DFT results

C vacancy near the SiO2/4H-SiC(0001) and (000-1) interfaces, 3.1 Å into 4H-SiC from interface 2 (C face, (000-1), 4H-SiC/SiO2), site bonded to 4 Si
functional: HSE06
remark: one site in one model; this method missed its lab check
isotropic Si-29 hyperfine coupling of the atom with the most spin (charge state +1): -290.9 MHz